Computed values

Task: estimate the r2SCAN+rVV10 result for Cu3Te8 (copper telluride) in R-3, No. 148.
Answer: density of states at the Fermi energy including spin-orbit interaction 0.65 per eV per atom